Computed values

gaseous ScCl2Br, name: bromodichloroscandium; ωB97M-V without VV10//ωB97X-D3(BJ); electric dipole moment 0.03 D
an isolated pair of neutral He and Tl atoms, lowest electronic state found, positive if the Tl end is positive; scalar-relativistic r2SCAN; dipole moment at R = 0.8 Å -2.54 D; dipole moment at R = 0.9 Å -3.06 D; dipole moment at R = 1 Å -3.18 D; dipole moment at R = 1.1 Å -3.01 D; dipole moment at R = 1.2 Å -2.72 D; dipole moment at R = 1.3 Å -2.41 D
gaseous Ga(C13H35N3Si3)Cl (C13H35N3Si3 has SMILES C[Si](C)(C)[N-]CCN(CC[N-][Si](C)(C)C)[Si](C)(C)C), from the crystal with space group P21/c, 4 formula units per primitive cell, hypothetical packing copied from the Al analogue; rev-vdW-DF2; electric dipole moment 5.35 D; mean Ga-Cl bond length 2.209 angstrom; mean Ga-N bond length 1.964 angstrom
gaseous GaMe(NH2)2, name: diamido(methyl)gallium; ωB97M-V without VV10//ωB97X-D3(BJ); electric dipole moment 0.16 D
gaseous AlH3(NH3); PBE0-D3(BJ); molecular dipole moment 5.37 D; ε_HOMO -7.43 eV; calculated HOMO-LUMO separation 6.44 eV; ZPE 154.4 kJ mol⁻¹; S°_298 270 J/(mol K); harmonic frequency of the strongest IR band 1839 cm⁻¹
gaseous Co(SiH3)2(CO)3; ωB97X-D3(BJ); electric dipole moment 1.97 D
gaseous Ta(allyl)Cl4, name: (allyl)tetrachlorotantalum; ωB97M-V without VV10//ωB97X-D3(BJ); electric dipole moment 3.00 D
gaseous InH3(AsH3), name: (arsine)trihydridoindium; ωB97M-V without VV10//ωB97X-D3(BJ); electric dipole moment 3.44 D
gaseous La(iPr-fmd), name: (N,N'-diisopropylformamidinato)lanthanum; ωB97M-V without VV10//ωB97X-D3(BJ) (remark: a ground state's spin is unsure); electric dipole moment 2.42 D
gaseous Cu(acac)2, acac: acetylacetonato; PBE0-D3(BJ); molecular dipole moment 0.00 D; ε_HOMO -6.42 eV; calculated HOMO-LUMO separation 4.83 eV; ZPE 594.1 kJ mol⁻¹; S°_298 558 J/(mol K); harmonic frequency of the strongest IR band 1648 cm⁻¹
gaseous Si(NSi2H6)(OMe)3, NSi2H6: disilylamido; PBE0-D3(BJ); molecular dipole moment 1.73 D; ε_HOMO -7.58 eV; calculated HOMO-LUMO separation 7.35 eV; ZPE 490.2 kJ mol⁻¹; S°_298 547 J/(mol K); harmonic frequency of the strongest IR band 940 cm⁻¹
an isolated pair of neutral O and Ca atoms, lowest electronic state found, positive if the Ca end is positive; scalar-relativistic r2SCAN; dipole moment at R = 0.1 Å 2.61 D; dipole moment at R = 0.125 Å 5.10 D; dipole moment at R = 0.15 Å 4.89 D; dipole moment at R = 0.2 Å 4.48 D; dipole moment at R = 0.25 Å 3.91 D; dipole moment at R = 0.3 Å 2.85 D